Calculated properties

* HfSSe [P21/m]: GW (G0W0@HSE06) theoretical smallest direct gap 1.991 eV
* Ti6GaSi [Pm-3, no. 200]: HSE06 volume 15.8 Å³ per atom
* Mg2Pd [I4/mmm, no. 139], at the lattice parameters of Ti2Pd: r2SCAN lowest optical phonon at the zone centre (negative if imaginary) 206.3 cm⁻¹, resistivity from phonons at 300 K (in the basal plane) 3.748 μΩ cm, resistivity from phonons at 300 K (along c) 4.505 μΩ cm, electron-phonon coupling constant λ 0.173, electrons' mean free path at 300 K 27.36 nm
* CdPbN2 [I-42d, no. 122]: r2SCAN volume 17.0 Å³ per atom
* LuTe (lutetium monotelluride) [P4/nmm, no. 129]: HSE06 theoretical band gap 0.00 eV
* Y2PtIn [P4/mmm, no. 123]: BLYP (remark: doubtful: it includes the strain energy of another functional's geometry) energy of formation -0.90 eV per atom
* Ge3TaC [Pm-3m, no. 221]: HSE06 volume 15.1 Å³ per atom
* Cu2MgIn2Se5 [Cm, no. 8]: MACE-MPA-0+D3(BJ) (machine-learned potential) energy of formation -0.56 eV per atom
* ordered Zn0.75Hg0.25S0.5Se0.5 [R3m, no. 160]: SevenNet-0 (machine-learned potential) (remark: without LO-TO splitting) top optical phonon 288 cm⁻¹
* HfRuCoZn [F-43m]: r2SCAN resistivity at 300 K 25.5 μΩ cm
* ordered CdS0.2Te0.2Se0.6 [P1, no. 1]: PBEsol hole mass (harmonic mean over directions) 0.175 m_e, highest zone-centre vibration of the computed cell 263.2 cm⁻¹, energy of mixing from Cd5STe4 and Cd5SSe4 in the I-4 structure 4.269 meV/atom
* CuY2ScN [P4/mmm, no. 123]: PBEsol lowest optical phonon at the zone centre (negative if imaginary) 76.86 cm⁻¹
* Y2PtAu [Amm2, no. 38]: r2SCAN density 10.32 g/cm³, mean distance to the nearest neighbour 2.929 Å, lattice constant a 4.563 Å, lattice constant b 3.772 Å, lattice constant c 10.66 Å, mean distance from the Au site to its 9 nearest neighbours 2.995 Å
* CaYSeS [R3m, no. 160]: r2SCAN lattice constant a 4.012 Å, lattice constant c 20.02 Å, density 4.282 g/cm³, mean distance to the nearest neighbour 2.823 Å, shortest distance from Se to its first shell of neighbours 2.887 Å, longest distance from Se to its first shell of neighbours 2.925 Å
* AlLaNi2As2 [P-3m1, no. 164]: PBEsol lowest optical phonon at the zone centre (negative if imaginary) 69.50 cm⁻¹
* Y6N3S2O [C2/m, no. 12]: r2SCAN mean distance from the Y site to its 6 nearest neighbours 2.558 Å
* Li2YSbTe2Se2 [P2/m, no. 10]: r²SCAN+D3(BJ)-ATM (remark: doubtful: it includes the strain energy of another functional's geometry) energy of formation -1.14 eV per atom
* ordered In0.75Ga0.25 [Pm-3m, no. 221]: PBEsol volume 23.7 Å³ per atom
* Rb2PbCd2Te4 [C2/m]: HISS lowest optical phonon at the zone centre (negative if imaginary) 30.52 cm⁻¹
* YSbV2O8 [P2, no. 3]: PBEsol shear modulus (Hill average) 19.91 GPa, Young's modulus (Hill average) 52.86 GPa, Poisson's ratio (Hill average) 0.327, longitudinal speed of sound in a polycrystal 4.299 km/s, transverse speed of sound in a polycrystal 2.179 km/s
* Y3CuGa2Al3 [P-62m, no. 189]: PET-OMAD-S (machine-learned potential) (remark: without LO-TO splitting) top optical phonon 294 cm⁻¹
* Ca7Be [P-6m2, no. 187]: PET-OMAD-S (machine-learned potential) (remark: doubtful: the cell and its end members may not have kept one structure) energy of mixing from Be and Ca in the P63/mmc structure 247.2 meV/atom
* Pd2AuCu3 [P4/mmm, no. 123]: r2SCAN energy of formation -0.13 eV per atom
* ScAgF4 [P4/mmm, no. 123]: r2SCAN lattice constant a 3.584 Å, lattice constant c 5.902 Å, density 5.013 g/cm³, mean distance to the nearest neighbour 2.211 Å, mean distance from Sc to its 8 nearest neighbours 2.151 Å